RbPdF3 in Pm-3m, u change: 4.0 by RPA -> first-neighbor magnetic coupling in the random-phase approximation (positive for AFM) 41.65 meV